Computed values

At the MS2 level, Ca2Pd3As (space group R-3m) shows a mean density of states in a window of roughly ±0.2 eV centred on E_F of 0.427 states/eV per atom. According to r2SCAN, ZrNbCr2Ge2 (space group P4mm) has a volume of 15.6 Å3/atom.